Crystal & Space group & Case & Theory & Remark & Result \\
\hline
bare monoclinic ZrO2(001) & - & ordered monolayer of the carboxylic acid C9H18O2 (R-COOH → RCOO* + H*, R = octyl, H* on a surface anion), 3.73 molecules per nm², 1 per cell & rev-vdW-DF2 & includes a rearrangement of the surface & number of gauche defects in the chains 0 per cell; average number of bonds formed with the substrate 3 per molecule; mean molecule–substrate oxygen–zirconium bond distance 2.37 Å \\
reaction Rh(CH$_2$CHCH$_2$)(CO)$_2$* → Rh(CO)$_2$* + CH$_2$CHCH$_2$* on the Al/Rh termination of RhAl(110) precovered by CH$_3$ at 5.9 per nm² & - & slab area 1.01 × 10⁻¹⁴ cm² per cell & harmonic transition-state theory on RPBE//rev-vdW-DF2 & the barrier may be too high, as the path starts above the reactants' lowest state; the layer rearranges into a higher form than its reference, and a lower one may exist; the saddle is mainly another motion than the bond's breaking; may be too fast, as any rise to the separated fragments isn't counted & log10 of the reactive uptake coefficient at 300 °C, excluding site blocking by the layer -27.6 \\
wurtzite GaN & P63mc & In on Ga's site next to a vacancy of Ga, charge -2, spin 1/2, about Cs symmetry, nucleus: N with 3 Ga at 1.85 to 1.86 Å, 3.41 Å from the atom with the most spin, mean of 2 alike & DD-PBE0 on HSE06 geometries & - & isotropic ¹⁴N hfcc 3.89 MHz; ¹⁴N dipolar HFCC A$_{dip}$ (A∥ = A$_{iso}$ + 2A_dip) 2.20 MHz; ¹⁴N NQCC -2.24 MHz; net spin within the atom's Voronoi cell 0.042 electrons \\
Zr_Ti substitutional defect in amorphous Ti$_{38}$B$_{25}$N$_{37}$ & - & mean across local environments, one per site & PBEsol on r2SCAN geometries & not checked against measurements; a learned potential made the glass & formation energy of the substitutional atom, bulk Zr and Ti references 0.35 eV \\
cubic Y$_2$O$_3$ & #206 & complex formed by hafnium incorporated on the yttrium sublattice and an oxygen interstitial (Hf$_\text{Y}$–O$_\text{i}$), most stable geometry for each charge state & HSE06 & the supercell may bias an open shell's anisotropy; unreliable, as a carrier is only weakly bound; not checked against measurements & lowest principal value of the force dipole tensor at defect charge q = -2, Fermi level at the top of the valence band (positive when it dilates the crystal) 1.2 eV; P$_2$ (principal elastic dipole components ordered P$_1$ ≤ P$_2$ ≤ P$_3$, positive = expansive), q = -2, E$_F$ = E$_{VBM}$ 4.8 eV; largest principal value of the elastic dipole tensor in charge state -2 with the Fermi level at the VBM (positive for lattice expansion) 5.4 eV \\
amorphous In-Ga-Zn oxide (In:Ga:Zn = 2:1:3) & - & O atom (bonded to 3 In and 1 Ga at 1.88 to 2.37 Å), defect-free, quenched sample 4 & HSE06 on r2SCAN geometries & such values missed their lab check; a learned potential made the glass; the sign means little, as η is near 1 & C_Q(¹⁷O) 2.17 MHz \\
SiH$_2$Cl on Si-terminated IrSi(011) (cell axes b < a < c) pre-covered with 5.1 F/nm² & - & slab area 1.57 × 10⁻¹⁴ cm² per cell & rev-vdW-DF2 & this method missed its lab check on clean surfaces & ΔE$_{form}$ with SiH$_4$, HCl and H$_2$ gases as the energy reference -2.01 eV; change in adsorbate binding energy from the clean surface (positive = weakened, negative = strengthened) 0.42 eV \\
Si2H6 adsorbed on Si/Ti-terminated Ti5Si3(0001) & - & - & detailed balance with unit sticking on optB88-vdW//rev-vdW-DF2 & the same calculation in rev-vdW-DF2 missed its lab check on binding energies; the program warned about an electronic state & log10 of the rate constant for desorption in s⁻¹ at 200 °C -8.9; log10 of the rate constant for desorption in s⁻¹ at 300 °C -4.4; log10 of the rate constant for desorption in s⁻¹ at 400 °C -1.3 \\
cubic GaAs (gallium arsenide) & #216 & F in an interstitial site at the Ga core of the perfect 60° dislocation, Burgers vector 1/2⟨110⟩, line along ⟨110⟩, glide plane (111), core structure: glide set, with a 5/7 ring and a single period, one defect per 16.0 Å of line & HSE06 on r2SCAN geometries & the same calculation in r2SCAN missed its lab check in Si; includes the potential of a charged line, which depends on the cell & binding energy to the dislocation in charge state -1 (positive = attractive) 1.40 eV \\
amorphous ternary oxide containing indium and gallium in a mole ratio of 1 to 2 & - & Ga atom (bonded to 4 O; 2.92 Å from the defect) at interstitial H (charge -1; as a hydroxyl; nearest metals Ga at 2.3 Å, Ga at 2.5 Å, In at 2.5 Å, Ga at 2.9 Å and In at 3.0 Å) & LAK on r2SCAN geometries & such values missed their lab check; a learned potential made the glass; metals trap two of the electrons, and in HSE06 such forms are almost never as stable as charge +1; includes a lasting rearrangement of the glass & gallium-71 quadrupolar coupling C_Q -13.8 MHz \\
bare (110) surface of RuAl & - & ordered monolayer of the sulfonic acid C12H26O3S (R-SO3H → RSO3* + ½ H2, R = dodecyl) & r2SCAN+rVV10 on rev-vdW-DF2 geometries & not checked against measurements; r2SCAN+rVV10's magnetism here may be an artefact; a small difference, which magnifies errors & reaction energy ΔE$_r$ per molecule inserted into the monolayer (from 3.19 to 3.99 molecules/nm², negative if downhill) -2.6 eV \\
short-circuited capacitor of tetragonal P4mm BaTiO$_3$ (001) between a SrO-terminated SrRuO$_3$(001) bottom electrode and a Pd(001) top electrode & - & N = 17 cation planes, TiO$_2$ termination, cubic-perovskite SrRuO$_3$ and fcc Pd strained into registry with the film, abrupt monodomain model, P down obtained spontaneously from P up & LDA on r2SCAN+rVV10 geometries & the same calculation in HSE06 missed its lab check; sensitive to spin; a band edge is near the Fermi level in r2SCAN+rVV10, so carriers may spill into the film & electron barrier Φ$_e$ at the interface with negative bound polarization charge 0.34 eV; φ$_{Bn}$ at the interface where P points from the film into the electrode -0.01 eV; p-type SBH (polarization away from the interface) 1.44 eV; E$_F$ − E$_V$ at the interface that the polarisation points towards 1.78 eV \\
amorphous In-Ga-Zn oxide (In:Ga:Zn = 1:4:1) & - & O atom (bonded to 1 In and 2 Ga; 2.83 Å from the defect) at an O vacancy holding one H (charge +1; as H on metal; the missing O was bonded to 1 In and 3 Ga; nearest metals Ga at 1.9 Å, Ga at 2.1 Å, Ga at 2.5 Å, In at 2.5 Å and Ga at 3.2 Å) & LAK on r2SCAN geometries & such values missed their lab check; a learned potential made the glass & C_Q(¹⁷O) 5.23 MHz \\
OH-covered SiO$_2$ (101) surface (α-cristobalite model) with 4.9 (Si-O)3Si-OH groups per nm² & - & etch step (*NH)3SiF + HF(g) + HF(g) → (*NH)2SiF2 + *NH2 + HF(g) (HF breaking the Si-N back bond, with a second HF as the proton's relay; NH in place of three of the site's O neighbours), periodic surface cell, 1.63 nm² in area & ωB97M-V//r2SCAN+rVV10 with a CCSD(T) cluster correction & not checked against measurements; a better way to the gas may need less & energy of the desorbed gaseous product relative to its adsorbed state 0.45 eV \\
OH⁻-mediated Si–Si scission of SiF$_3$-Si(GeH$_3$)$_3$ (a cluster representing SiGe) in aqueous medium & - & associative pathway, 3 additional explicit waters, etchant concentration 1 mol/L & PBE0-D3(BJ)/SMD//B3LYP-D4 & this method missed its lab check; the change with temperature is unreliable & base-10 logarithm of the per-bond Eyring rate in s⁻¹ at 80 °C and an etchant concentration of 1 mol L⁻¹ 4.3 \\
pristine p(2×2)-reconstructed Ge(100) with buckled dimers & - & F atom (in F4W; bonded to W; F-W 1.93 Å; one of 2 alike) of the adsorbed product of the step WF5* → WF4* + F* (earlier: WF6 dissociates at its bond to F), θ = 0.78 nm⁻² & HSE06 ΔSCF on r2SCAN+rVV10 geometries & not checked against measurements; the product may have lower forms; less sure, as electrons probably drifted into a level that the hole pulls down & F 1s BE shift (reference: F attached to W in WF$_6$ vapor) -4.96 eV \\